Computed values

Within HSE06, orthorhombic TaZr2TiN4 (space group Cmmm, no. 65) is found to have an electronic DOS in a window of about ±0.2 eV centered on the Fermi energy of 0.379 states/eV per atom.
Within TM, hexagonal BaAl2Sn3 (space group P6/mmm, no. 191) (remark: doubtful) is found to have an electronic DOS in a window of about ±0.2 eV centered on the Fermi energy of 0.517 states/eV per atom.
Within r²SCAN, SnSi3Ge4 (space group P3m1) is found to have a formation energy per atom of 0.08 eV/atom.
rhombohedral Si3H12GaN (space group R3m, no. 160) was studied in vdW-DF2, where its average electron effective mass equals 1.06 m0.